crystal & symmetry & system & theory & remark & result \\
\hline
Cu2Ge3S2Se3 & R3m & at 0.5 GPa & r2SCAN meta-GGA & - & mean density of states in a window of roughly ±0.2 eV centred on EF 0.470 states/eV per atom \\
Ti2As & P4/nmm & on the lattice of Sc2As & r2SCAN+rVV10 & - & mean density of states in a window of roughly ±0.2 eV centred on EF 1.135 states/eV per atom \\
Fe2C (diiron carbide) & I4/mcm & at the lattice parameters of Fe2B & GGA-PBEsol & - & mean density of states in a window of roughly ±0.2 eV centred on EF 0.803 states/eV per atom; spin polarization near EF -23.23 %; largest local magnetic moment (spin contribution) 1.863 Bohr magnetons \\
CoFe7 & Fm-3m & - & GGA-PBEsol & doubtful & mean density of states in a window of roughly ±0.2 eV centred on EF 1.460 states/eV per atom; spin polarization near EF -6.16 %; largest local magnetic moment (spin contribution) 1.574 Bohr magnetons \\
ScIr2Ga4 & R-3m & - & r2SCAN+SOC & - & mean density of states in a window of roughly ±0.2 eV centred on EF 0.422 states/eV per atom \\
HfIrCu4 & F-43m & - & GGA-PBEsol & - & mean density of states in a window of roughly ±0.2 eV centred on EF 0.732 states/eV per atom; isotropic shear modulus μ (Hill approximation) 76.21 GPa; Hill-averaged Young's modulus 203.4 GPa; second-order elastic constant C11 319.4 GPa; second-order elastic constant C12 147.7 GPa; second-order elastic constant C44 70.39 GPa \\
MgScInGa & Pmmm & - & GGA-PBEsol & - & mean density of states in a window of roughly ±0.2 eV centred on EF 0.318 states/eV per atom; ⟨vF⟩ 7.482 10⁵ m/s; isotropic shear modulus μ (Hill approximation) 49.86 GPa; Hill-averaged Young's modulus 120.4 GPa; polarization-averaged intraband plasma energy 5.092 eV; bulk resistivity × MFP, directional mean 15.47 10⁻¹⁶ Ω m² \\
A15 V3Ge & Pm-3n & sheared by +1.2% between the [001] and [110] axes & GGA-PBEsol & - & mean density of states in a window of roughly ±0.2 eV centred on EF 1.543 states/eV per atom; E(ε) − E(0) 0.016 meV atom⁻¹; tangential stress 0.371 GPa \\
HfCu3S4 & P-43m & - & r2SCAN meta-GGA & doubtful: the average over energy may be far from the value at the Fermi level itself, and can even change the other way & mean density of states in a window of roughly ±0.2 eV centred on EF 1.012 states/eV per atom \\
Ir3Ni & P-6m2 & - & DFT-LDA & - & mean density of states in a window of roughly ±0.2 eV centred on EF 1.343 states/eV per atom; ⟨vF⟩ 3.484 10⁵ m/s \\
AuInSn & P42/mmc & - & LDA (VWN) & - & mean density of states in a window of roughly ±0.2 eV centred on EF 0.353 states/eV per atom \\
Zr2Si2TeSe & P4mm & +2% biaxial strain in the (110) plane, other dimensions held & LAK & - & mean density of states in a window of roughly ±0.2 eV centred on EF 0.151 states/eV per atom \\